PbSnPF in Amm2, at 2 GPa; PBEsol; theoretical band gap 0.00 eV
ScGe2SbSe5 in P3m1, -1.5% uniaxial strain along [1-100]; optB88-vdW; theoretical band gap 0.50 eV